Simulation summary

compound, space group, functional, remark, E_f [eV atom⁻¹]
Cs2ThF6, P-62m, LDA, -, -3.9
TiHf2NbSi4, Pmmm, PET-OMat-S (machine-learned potential), -, -0.4
CsSbSe2, P2/c, r2SCAN, doubtful: it includes the strain energy of another functional's geometry, -0.8
CoCr2MnGe2, P3m1, PBEsol, not the ground state, 0.0